{"formula": "hexagonal rubidium magnesium trifluoride", "sg": "No. 194", "xc": "DFT (r2SCAN)", "CBM effective mass [m0]": 0.49}
{"formula": "hexagonal rubidium silicofluoride", "sg": "No. 186", "xc": "DFT (r2SCAN)", "CBM effective mass [m0]": 0.52}
{"formula": "C10H6N6O3", "sg": "P-1", "xc": "r2SCAN+rVV10", "CBM effective mass [m0]": 7.20}
{"formula": "monoclinic Y2AtBr2", "sg": "No. 12", "xc": "r2SCAN+rVV10", "CBM effective mass [m0]": 2.40}